Simulation summary

zinc-blende BN, Ti on the B site (Ti(B)), charge 0, spin 1/2, about D2d symmetry, nucleus: B with 4 N at 1.55 to 1.57 Å, 4.44 Å from the atom with the most spin, mean of 8 alike
functional: r2SCAN on HSE06 geometries
remark: in a test radical the isotropic part was over 25% off the all-electron value
isotropic component of the boron-11 hyperfine interaction: 0.42 MHz
dipolar hyperfine coupling T of ¹¹B (A∥ = a_iso + 2T): 0.27 MHz